- bare tantalum (110) substrate, band of the bend of CH bonded to two C and two Ta (mixed with the C-C stretch of CH bonded to two C and two Ta; the 6th highest in wavenumber of 9 such; 3 modes per cell) at the reacting site after the step RuCp2 → Ru(C5H5)* + C5H5*, 1.2 nm² surface cell: rev-vdW-DF2 (remark: not checked against measurements; the product may have lower forms) infrared intensity I⊥ (per cell, field perpendicular to the surface plane) 2.7 km/mol
- Si0.5Ge0.5(100)-(2×1):H (one H per dimer atom), etch step (*Ge)(*Si)(*SiH)Ge(OH) + H2O(g) → (*Ge)(*Si)Ge(OH)2 + *SiH2 (H2O breaking the Ge-Si dimer bond), bond cleavage at the Ge initially bound to O (1.81 Å), Si (2.40 Å), Si (2.48 Å) and Ge (2.45 Å), the broken bond being 2.48 Å long, 1.22 nm² cell: r²SCAN+rVV10 (remark: its k-points omit Γ, so the gap may be too wide; one random arrangement of the alloy) energy of the highest occupied state of the initial slab, referenced to vacuum -5.05 eV, energy of the lowest unoccupied state of the initial slab, referenced to vacuum -3.40 eV
- protolytic elimination of HCl from MoO(NH2)2Cl2 + NH3 to form MoO(NH2)3Cl in the gas phase: PBE0-D3(BJ)//ωB97X-D3(BJ) (remark: the same calculation in ωB97M-V missed its lab check on activation energies; a lower saddle may exist) enthalpy of the singlet transition state for step 2 of 2 relative to the separated reactants at 298 K 24.6 kJ/mol
- an O vacancy with added 2 H near the interface of Al2O3 on cation-terminated In0.5Ga0.5As(001), 0.1 Å into the In0.5Ga0.5As from interface 1, the upper cation-terminated (001) face of In0.5Ga0.5As against Al2O3: DFT-r2SCAN (remark: one site in one model; not checked against measurements) defect passivation energy with a reservoir of H2 molecules and a mid-gap Fermi level in In0.5Ga0.5As (negative for an exothermic reaction) 0.26 eV
- tetragonal STO (space group I4/mcm, No. 140), substitutional Rh impurity at the Ti site (Rh_Ti), charge +1, spin 1, about C1 symmetry, nucleus: Ti with 6 O at 1.85 to 2.14 Å, 3.99 Å from the atom with the most spin, mean of 2 alike: DFT-HSE06 (remark: some of the distortion may be the host's own) ∫(ρ↑ − ρ↓) dV over the atom's Voronoi cell -0.006 electrons, p-projected spin magnetization within the atom's PAW sphere -0.001 electrons, d-orbital spin population in the atom's PAW sphere -0.006 electrons
- beta-silicon nitride (space group P6_3/m, No. 176), substitutional P impurity at the Si site complexed with a substitutional P impurity at the Si site (P_Si–P_Si), μ_tot(q = 0) = 0 μB, μ_tot(q = -1) = 1 μB: DD-r²SCAN (remark: it has rearranged away from the named sites; one charge is never the lowest (negative U); from an extrapolated curve; such values missed their lab check) Franck–Condon relaxation energy in charge state -1 after a vertical transition from charge state 0 1.81 eV, Huang–Rhys factor for lattice relaxation after the charge-state change 0 → -1, evaluated in charge state -1 44
- antipolar orthorhombic (Pbca) HfO2 doped with 6.25 cat.% Ba, charge-compensated by oxygen vacancies on 3.12% of the O sites, coherent with the (111) plane of the polar phase at -2% biaxial strain, in its own most stable orientation, one SQS supercell (Hf30Ba2O62): r²SCAN+rVV10 average Bader charge of Ba 1.53 e, average Bader charge of Hf 2.71 e, average Bader charge of O -1.36 e
- hydroxylated α-cristobalite SiO2(101) (single silanols, 4.9 OH/nm²), band of the C-O stretch of O bonded to C and Hf (mixed with the rock of CH3 bonded to C; the higher in wavenumber of 2 such; one mode per cell) at the reacting site after the step O-HfCl3* + iPrOH → O-HfCl2(OiPr)* + HCl (earlier: HfCl4 binds at O-H and loses Cl as HCl), 1.6 nm² surface cell: rev-vdW-DF2 (remark: the product may have lower forms) mean bond length ⟨r⟩ of the stretching bonds 1.427 Å
- alpha-Ti (space group P63/mmc), Ni migration by the vacancy mechanism, path: the lowest for long-range travel within one plane, on Ti's site, paired with a vacancy of Ti: DFT-PBEsol (remark: a rival form or path lies close; this method missed its lab check) diffusion barrier at -1.5% volume change under isotropic (hydrostatic) strain 0.840 eV, diffusion barrier at +1.5% volume change under isotropic (hydrostatic) strain 0.776 eV, Em at -2% biaxial (001) in-plane strain 0.883 eV, Em at +2% biaxial (001) in-plane strain 0.722 eV, lowest migration barrier over all orientations with uniaxial stress along [100] giving -1% strain 0.820 eV, lowest migration barrier over all orientations with uniaxial stress along [100] giving +1% strain 0.830 eV
- Tm-doped, O-deficient tetragonal HfO2 (P42/nmc) with Tm on 6.25% of cation sites and compensating vacancies on 1.56% of O sites, zero external stress, random alloy modelled by one Hf30Tm2O63 SQS: DFT (LDA) (remark: the same calculation in r2SCAN+rVV10 missed its lab check) relative energy with respect to the ferroelectric Pca2_1 phase 27.6 meV per formula unit
- interstitial K in amorphous Sc2O3, in charge state +1, EF = (E_VBM + E_CBM)/2, averaged over the most favourable site per cell: PBEsol on r²SCAN geometries (remark: not checked against measurements; a learned potential made the glass) insertion energy relative to bulk K -0.91 eV, solution energy relative to a free K atom -1.84 eV
- P21/c Hf0.5Zr0.5O2 with 3.12% of the cations replaced by Y and 3.12% by P, zero external stress, random alloy modelled by one Hf15Zr15YPO64 SQS: HSE06 on r²SCAN+rVV10 geometries (remark: not checked against measurements) calculated Eg (counting any defect levels) 5.38 eV
- WSi2 (tungsten disilicide) (space group I4/mmm, No. 139), N trapped at a vacancy of Si: r²SCAN+rVV10 on rescaled r²SCAN geometries (remark: not checked against measurements) base-10 logarithm of the number of vacancies per host atom needed to bind half of the nitrogen atoms at 100 °C -25.8, base-10 logarithm of the number of vacancies per host atom needed to bind half of the nitrogen atoms at 400 °C -14.4, base-10 logarithm of the number of vacancies per host atom needed to bind half of the nitrogen atoms at 800 °C -9.1
- reaction MoCp(CO)2(NO)* → MoCp(CO)(NO)* + CO* on Mo(110) precovered with 9.1 CO per nm², supercell area of 1.75 nm²: harmonic transition-state theory on rev-vdW-DF2 (remark: this method missed its lab check on clean surfaces' barriers; the barrier may be too high, as the path starts above the reactants' lowest state; any barrier to entering the layer is left out; may be too fast, as any rise to the separated fragments isn't counted) log10 γ (reaction probability per gas-phase collision with the surface, no blocking by the layer, 300 °C) 0.0
- a-GaZnO (Ga:Zn = 1:5), O atom (bonded to 1 Ga and 2 Zn; 1.59 Å from the defect) at interstitial H (charge -1; as a hydroxyl; nearest metals Zn at 2.4 Å, Ga at 2.4 Å, Zn at 2.5 Å, Zn at 2.7 Å and Zn at 2.7 Å): DFT-r2SCAN (remark: such values missed their lab check; a learned potential made the glass; metals trap two of the electrons, and in HSE06 such forms are almost never as stable as charge +1; includes a lasting rearrangement of the glass) C_Q (e²qQ/h) of ¹⁷O 3.93 MHz, ηQ 0.42
- zincblende gallium(III) arsenide (space group F-43m, No. 216), interstitial S diffusion, path: the lowest for long-range travel, charge 0: DFT-HSE06 migration barrier 0.84 eV
- bare rhodium (111) substrate, band of the bend of CH bonded to two C and Rh (mixed with the C-C stretch of CH bonded to two C and Rh; the highest in wavenumber of 6 such; 2 modes per cell) at the reacting site before the step C5H5* + H* → CpH (earlier: CpH dissociates at a bond to H), 1.0 nm² surface cell: r²SCAN+rVV10 (remark: not checked against measurements) infrared intensity I⊥ (per cell, field perpendicular to the surface plane) 0.0 km/mol
- gaseous LaF3, name: lanthanum trifluoride: binary-encounter-Bethe (BEB) theory on G0W0 levels//ωB97X-D3(BJ) (remark: not checked against measurements) 200 eV total electron ionisation (EI) cross-section 7.74 Å², 500 eV total electron ionisation (EI) cross-section 4.98 Å², 1000 eV total electron ionisation (EI) cross-section 3.13 Å²
- hydroxylated monoclinic ZrO2(-111) surface (4.5 bridging OH/nm²), surface Zr atom (bonded to 6 O, and to N of the adsorbate; 1.5 Å below the adsorbate-free surface's top heavy atom; one of 2 alike) beside intact adsorbed ZrCp(NMe2)3, adsorbed at a surface density of 0.75 × 10¹⁴ per cm²: HSE06 ΔSCF on r²SCAN+rVV10 geometries (remark: its lab check passed, but had no case like this; partly dissociated, with a bond stretched by over 18%; a bond of the surface opens; less sure for a transition metal in a compound) Zr 3d5/2 CLS relative to the substrate component -0.02 eV
- aqueous equilibrium [HfF3(OH)(H2O)2] + HF + H2O ⇌ [HfF4(H2O)4]: LC-ωPBE-D3(BJ)/SMD//B3LYP-D4 with no outer waters (remark: not checked against measurements, and ωB97M-V/SMD's mean absolute error on binding constants is 9.3 log units) logarithm of the equilibrium constant (log_10 K) at 25 °C 3.5
- Hf0.5Zr0.5O2 in the tetragonal P42/nmc phase with 12.5% cerium substitution on the cation sublattice, coherent with the (001) plane of the polar phase at -2% biaxial strain, in its own most stable orientation, one SQS supercell (Hf14Zr14Ce4O64): r²SCAN+rVV10 (remark: this method missed its lab check) energy referenced to the polar Pca21 film 16.3 meV per formula unit
- P21/c Hf0.75Zr0.25O2 with 6.25% of the cations replaced by Ti, zero external stress, random alloy modelled by one Hf23Zr7Ti2O64 SQS: r²SCAN+rVV10 (remark: not checked against measurements) shortest pseudocubic lattice parameter 5.082 Å, intermediate-length cell edge in the pseudocubic setting 5.176 Å, longest pseudocubic lattice constant 5.258 Å
- 4H-silicon carbide (space group P6_3mc, No. 186), Mo in an interstitial position (Mo_i), 4H polytype, charge +2, spin 1, about Cs symmetry, nucleus: Si with 4 C at 1.76 to 2.04 Å and 1 Mo at 2.24 Å, 2.24 Å from the atom with the most spin, mean of 2 alike: PBEsol on HSE06 geometries (remark: the ground state is unsure) ∫(ρ↑ − ρ↓) dV over the atom's Voronoi cell 0.050 electrons
- diffusion of the pair of substitutional Co and a vacancy on Ni sites along the Σ5 (310)[001] symmetric tilt grain boundary in CsCl-type NiAl: DFT-PBEsol (remark: not checked against measurements) segregation energy relative to the same defect in bulk NiAl (negative = favourable) 0.03 eV
- ζ-niobium(V) oxide, substitutional Co impurity at the Nb site (Co_Nb): DFT-HSE06 (remark: less sure for a partly filled d or f shell; the host's gap is unsure; this method missed its lab check) charge-state transition level (3+/2-) referenced to the VBM 1.49 eV, charge-state transition level (3+/2-) under the CBM 2.59 eV, charge-state transition level (2-/3-) referenced to the VBM 2.27 eV, charge-state transition level (2-/3-) under the CBM 1.81 eV
- Si(110) with adsorbed H covering the rest of the surface, band of the bend of SiH bonded to three Si (2 modes per cell) beside the reacting site before the step Si2H6(g) → SiH3* + SiH3* (at two bonded surface atoms (bare Si and bare Ge)), 1.3 nm² surface cell: r²SCAN+rVV10 (remark: not checked against measurements) infrared intensity I⊥ (per cell, field perpendicular to the surface plane) 1.1 km/mol
- initially bare Al(111), then modified (added O: 3.6 per nm²), recoil ejection of AlO from the surface, kick along the outward normal to the group AlO as a whole with ligands that it shared with its neighbours, which has 6 Al-Al, 1 Al-O and 2 O-Al bonds to the surface and whose Al lies 0.61 Å below the highest atom, 0.83 nm² cell at 0 K, one trajectory after a recoil of 12.33 eV: r²SCAN molecular dynamics magnetic moment enclosed by the atom-centred spheres of the AlO at a simulation time of 63.91 fs 0.00 Bohr magnetons, magnetic moment enclosed by the atom-centred spheres of the AlO at a simulation time of 77.68 fs 0.00 Bohr magnetons, magnetic moment enclosed by the atom-centred spheres of the AlO at a simulation time of 93.59 fs 0.20 Bohr magnetons, magnetic moment enclosed by the atom-centred spheres of the AlO at a simulation time of 112.84 fs 0.29 Bohr magnetons, magnetic moment enclosed by the atom-centred spheres of the AlO at a simulation time of 133.06 fs 0.37 Bohr magnetons, magnetic moment enclosed by the atom-centred spheres of the AlO at a simulation time of 152.97 fs 0.38 Bohr magnetons
- Al-site-doped AlAs (F-43m) with 6.8×10²⁰ Zn atoms per cm³ (3.12% of that sublattice), regularly spaced neutral dopants, constrained to the pristine r2SCAN cell, no SO coupling: DFT-r2SCAN (remark: the same calculation in HSE06 missed its lab check) optical mass m_opt of the pristine host in the rigid-band approximation (RBA) at equivalent hole doping 0.552 m_0, unscreened intraband plasma energy ħω_p of the dopant-free host with the Fermi level rigidly shifted to the same hole density 1.31 eV
- In-Ga-Zn oxide (amorphous, 1:1:2 metal atomic ratio), O atom (neighbours Ga at 1.93 Å (which has 4 O), Zn at 1.97 Å (3 O), Zn at 1.99 Å (4 O), Zn at 2.05 Å (4 O); 2.57 Å from the defect) at an O vacancy holding one H (charge +1; as H on metal; the missing O was bonded to 2 In and 2 Zn; nearest metals Zn at 1.7 Å, In at 2.2 Å, In at 2.5 Å, Zn at 2.7 Å and Ga at 3.2 Å): LAK ΔSCF on r²SCAN geometries (remark: not checked against measurements; a learned potential made the glass; without the cell's charged background, about 0.2 eV higher per unit of positive charge) O 1s BE shift vs. mean O BE of the defect-free film 0.97 eV
- reconstructed clean monoclinic HfO2(001) in which each replaced O then gave way to 2 F, at 11.4 per nm², recoil ejection of HfF from the surface, kick along the outward surface normal applied to HfF as a unit, bridging ligands included, 2 Hf-O, 4 Hf-F and 1 F-Hf surface bonds, Hf 1.22 Å beneath the topmost atom, 1.06 nm² supercell, T = 0 K: r²SCAN+rVV10 on r²SCAN geometries (remark: not checked against measurements) unrelaxed removal energy of neutral HfF (all atoms fixed) 22.74 eV
- C-type scandia, substitutional Re impurity at the Sc site (Re_Sc), site 8a, first shell 6 × O at 2.12 Å on average, μi = μi(elemental): DFT-HSE06 (remark: a hybrid suits this metal reservoir poorly; not checked against measurements) formation energy with the Fermi level at midgap 6.23 eV, q minimizing the formation energy E_f(q) at EF = Eg/2 above the VBM 1 e, defect formation energy at the valence band maximum (q = +4) -1.77 eV, defect formation energy at the valence band maximum (q = +3) -0.63 eV, defect formation energy at the valence band maximum (q = +2) 1.09 eV, defect formation energy at the valence band maximum (q = +1) 3.38 eV
- ordered Mg0.125Zn0.875Se (space group F-43m, No. 216), substitutional P impurity at the Zn site (P_Zn), ordered alloy, 24g site, 4 Se nearest neighbours at a mean 2.46 Å, elemental reservoirs: r²SCAN with HSE06 band edges (remark: not checked against measurements) formation energy with the Fermi level at midgap 3.58 eV, q minimizing the formation energy E_f(q) at EF = Eg/2 above the VBM 1 e